With r2SCAN, we obtain for neutral antisite vanadium on the Mn sublattice in Mn2V2O7 (P-1) (simulation box of 66 atoms) a M_tot per cell of 58 μ_B and a highest spin moment of any atom of 4.237 μ_B. Calculations on a neutral Sb-on-Al antisite (next to 1 P and 3 Sb) in Al5P2Sb3 (Imm2) (30-atom cell, from the pure elements) with HSE06 (remark: doubtful: it includes the strain energy of another functional's geometry) yield a formation energy of 2.38 eV. With r2SCAN, we obtain for a (1 0 0)-oriented surface of Ta3NbV (C2/m) (13.2 Å thick film) an average nearest-neighbor distance of 2.695 angstrom, a separation of the film's two opposite outermost atomic planes of 11.90 angstrom and a shortest interatomic contact of 2.594 angstrom. Calculations on a (1 0 0)-oriented surface of UPTe (I4/mmm) (6.0 Å thick film) with PBEsol yield a vacuum work function of 4.30 eV. With r2SCAN, we obtain for the (11-20) surface of Au2InSn (R3m) (5.9 Å film) (remark: doubtful: it includes the strain energy of another functional's geometry) an E_surf of 0.59 J/m^2. Calculations on substitutional Ge on the Sb site (site 2 of 2) in RbKSb2S4 (C2) (1/8 substitution) with r2SCAN yield a M_tot per cell of 1 μ_B and a highest spin moment of any atom of 0.198 μ_B. With r2SCAN+rVV10, we obtain for a neutral S vacancy in HfPt4S2Se8 (P-3m1) (relative to the pure elements, supercell of 45 atoms) (remark: doubtful: it includes the strain energy of another functional's geometry) a formation energy of 2.20 eV. With SOGGA11, we obtain for β-MgMoO4 a formation energy per atom of -2.14 eV atom⁻¹. When it is measured, the formation enthalpy is -335.5 kcal/mol (298 K). Calculations on CaCoGa4 (Pmma) with LDA yield a N(E) within ~0.4 eV of EF of 0.348 states/eV per atom. Calculations on substitutional Ti on the Ca site (11-fold site) in Ca3SiO (Imma) (16.7% Ti doping) with r2SCAN yield an a of 6.644 angstrom, a cell parameter along the b axis of 8.889 angstrom, a unit-cell parameter c of 6.644 angstrom, a ⟨d⟩ from the doped site to its 2 NNs of 2.164 angstrom and a relative change in volume per atom of -5.396 %. Calculations on NbPt2S3Te3 (Cm) with rev-vdW-DF2 yield a N(E) within ~0.4 eV of EF of 0.542 states/eV per atom. With r2SCAN, we obtain for the (11-20) surface of SrSnO3 (R-3c) (8.6 Å film) an E_surf of 1.37 J/m^2.